Simulation summary

LDA gives rock salt barium oxide(001) surface (thickness t = 13.7 Å) a theoretical smallest direct gap of 2.060 eV. When bulk BaO (NaCl type, Fm-3m) is measured, the smallest direct gap is 3.98 eV (single crystal, 2 K, direct gap at X point).